Be8Si3 (space group Ibam), (011) surface by r2SCAN meta-GGA (remark: perhaps lowered by a distortion) → surface energy per unit area 0.37 J m-2
high-pressure cubic palladium(II) fluoride (110) surface by r2SCAN meta-GGA (remark: may be polar) → surface energy per unit area 0.84 J m-2
InGeS (0001) surface (space group P3m1) by r²SCAN+rVV10 → surface energy per unit area 0.13 J m-2
PdCu₃ intermetallic (space group I4/mmm), (001) face by r2SCAN meta-GGA → surface energy per unit area 1.74 J m-2
Os3Al2Ge2Si (space group P-4n2), (001) surface by r2SCAN meta-GGA → surface energy per unit area 2.26 J m-2
K₄GeTe₄ (211) surface (space group P-43n) by r²SCAN+rVV10 → surface energy per unit area 0.32 J m-2
zirconium tantalum carbide Zr₃TaC₄ (space group Cmmm), (201) face by r2SCAN meta-GGA → surface energy per unit area 1.62 J m-2
silver telluride AgTe (space group Pbca), (010) face by r²SCAN+rVV10 → surface energy per unit area 0.40 J m-2
GaInPtCa₂As₃ (0001) surface (space group P3m1) by r²SCAN+rVV10 → surface energy per unit area 0.97 J m-2
Bi₃TlTe₂I₆ (010) surface (space group Pc) by r²SCAN+rVV10 → surface energy per unit area 0.29 J m-2
CsZr₄O₁₆As₃ (001) surface (space group P-42m) by r2SCAN meta-GGA → surface energy per unit area 0.59 J m-2
barium lanthanum oxide BaLa₂O₄ (space group Fd-3m), (111) face by r2SCAN meta-GGA (remark: perhaps lowered by a distortion) → surface energy per unit area 0.87 J m-2
ordered ZnSe₀.₅S₀.₅ (11-20) surface (space group R3m) by r²SCAN+rVV10 → surface energy per unit area 0.59 J m-2
vanadium iron antimonide V₇Fe₉Sb₈ (space group F-43m), (100) face by r2SCAN meta-GGA → surface energy per unit area 1.46 J m-2
KCaAu10 (space group Pmmm), (001) surface, another cut by r2SCAN meta-GGA → surface energy per unit area 0.74 J m-2
ZnPdO3 (space group R3c), (01-12) surface by r²SCAN+rVV10 (remark: may be polar) → surface energy per unit area 1.65 J m-2
tin oxide Sn₁₆O₃₁ (space group Fmm2), (111) face by r2SCAN meta-GGA → surface energy per unit area 1.49 J m-2
ZnLiCs₃Se₂I₂ (110) surface (space group I-4m2) by r2SCAN meta-GGA → surface energy per unit area 0.22 J m-2
AlGaHgGeAs₄ (102) surface (space group I-4) by r2SCAN meta-GGA → surface energy per unit area 0.63 J m-2
VTiZnLiN₄ (010) surface (space group Pc) by r2SCAN meta-GGA → surface energy per unit area 1.62 J m-2
TiRu3O8 (space group Immm), (010) surface by r2SCAN meta-GGA → surface energy per unit area 1.00 J m-2
MgHgS2 (space group P-4m2), (001) surface by r2SCAN meta-GGA → surface energy per unit area 0.26 J m-2
TlBi2SbTe2I6 (space group C2), (001) surface by r²SCAN+rVV10 → surface energy per unit area 0.17 J m-2
Ta3Re2B2 (space group Cmmm), (061) surface by r2SCAN meta-GGA → surface energy per unit area 3.41 J m-2